Computed values

## LaRhPdSi2 (I-4m2), neutral Rh-on-Si antisite, 25-atom cell, from the pure elements
DFT-PBEsol results
defect formation enthalpy ΔH<sub>f</sub>: 1.0 eV

## TiMoAlN (P-3m1), neutral Ti<sub>Mo</sub> center, 32-atom host supercell, chemical potentials taken from the elemental phases
r2SCAN+SOC results
defect formation enthalpy ΔH<sub>f</sub>: -2.5 eV